- In3Pd12Y [P4/mmm]: DFT-r2SCAN ΔHf -0.57 eV atom⁻¹
- Sc4Ta2C3S3 [C2/c]: DFT-r2SCAN ΔHf -1.40 eV atom⁻¹